First-principles data

## rhombohedral La₂Co₂Si (space group R3̄m, rhombohedral)
GGA-PBEsol results
lowest zone-center optical phonon frequency (negative if imaginary): 21.09 cm⁻¹

## tetragonal GdSbO₄ (space group I4₁/a, tetragonal)
MACE-MPA-0+D3(BJ) (machine-learned potential) results
lowest zone-center optical phonon frequency (negative if imaginary): 73.15 cm⁻¹